Computed values

PBEsol+SOC + Landauer transport predicts that the fcc Ir Σ11 (113)[11̄0] symmetric tilt GB with Cu at the boundary (substitutional at Ir site, 1.17 solute atoms/nm²) (remark: the same calculation in r2SCAN missed its lab check on pure metals' clean boundaries; may not be converged) has a Δγ_GB (specific resistance change from the clean GB) of 0.060 fΩ m², a resistance-area product of 0.388 fΩ m², an average electron reflection coefficient of 42.9 % and a Landauer conductance per unit area of 1.106 ×10¹⁵ S/m².

LAK + Landauer transport gives the bcc W Σ5 (310)[001] symmetrical tilt grain boundary containing P (at interstitial sites, 3.15 atoms nm⁻² of solute) (remark: the same calculation in r2SCAN missed its lab check on pure metals' clean boundaries; the solute changed the boundary's structure; may not be converged) a Δγ_GB (specific resistance change from the clean GB) of 0.020 fΩ m², a resistance-area product of 1.31 fΩ m², an average electron reflection coefficient of 50.0 % and a Landauer conductance per unit area of 0.3822 ×10¹⁵ S/m².

r2SCAN + Landauer transport predicts that H at the symmetric Σ9 (114)[11̄0] tilt GB in Cu (fcc) (at interstitial sites, 0.92 atoms nm⁻² of solute) (remark: this method missed its lab check on pure metals' clean boundaries; a lower structure may exist; may not be converged) has a Δγ_GB (specific resistance change from the clean GB) of 0.017 fΩ m², a resistance-area product of 0.135 fΩ m², an average electron reflection coefficient of 13.3 % and a Landauer conductance per unit area of 0.9824 ×10¹⁵ S/m².

r2SCAN + Landauer transport predicts that Ni substituting for Al at the Σ5 (310)[001] symmetric tilt grain boundary in L12 Al₃Sc (0.95 solutes per nm² of boundary) (remark: this method missed its lab check on pure metals' clean boundaries; may not be converged) has a Δγ_GB (specific resistance change from the clean GB) of 0.060 fΩ m², a resistance-area product of 1.85 fΩ m², an average electron reflection coefficient of 51.7 % and a Landauer conductance per unit area of 0.2794 ×10¹⁵ S/m².